Calculated properties

Ca2PdIn [P4/mmm, No. 123] | PET-MAD-S 1.6 (machine-learned potential) | formation energy from the elements: -0.61 eV/atom